Calculated properties

Compound  Symmetry  Method  Remark  Excess enthalpy over a mechanical mixture of F-43m BeTe and F-43m MnTe [meV per atom]
MnBeTe₂  Cm  revTPSS  not the ground state; doubtful: it includes the strain energy of another functional's geometry  17.13